{"compound": "Mo", "space_group": "Im-3m", "method": "revPBE", "bulk modulus [GPa]": 259, "experimental value": "bulk modulus = 261.2 GPa (bcc, polycrystal, 293 K)"}
{"compound": "TaNbC2", "space_group": "Imm2", "method": "PET-OMAD-S (machine-learned potential)", "bulk modulus [GPa]": 264}
{"compound": "PbSbS2Br", "space_group": "C2/m", "method": "r²SCAN+rVV10", "bulk modulus [GPa]": 33}
{"compound": "Ba3ZrNb2O9", "space_group": "P4/mmm", "method": "MACE-MPA-0 (machine-learned potential)", "bulk modulus [GPa]": 154}